crystal & case & method & remark & Zr 3d5/2 BE (vs. E_vac of the adsorbate-free surface, one-point calibration to experiment) [eV] \\
\hline
clean m-ZrO₂(1̄11) & surface Zr atom (bonded to 6 O, and to Cl of the adsorbate; 1.3 Å below the adsorbate-free surface's top heavy atom; one of 3 alike) beside reacted SOCl2 (split into ClOS (on O and Zr) and Cl (on Zr)), 0.75 nm⁻² coverage & r2SCAN ΔSCF on r2SCAN+rVV10 geometries & its lab check passed, but had no case like this; its calibration, in a metal, may not carry over; other products may be lower; less sure for a transition metal in a compound & 186.80 \\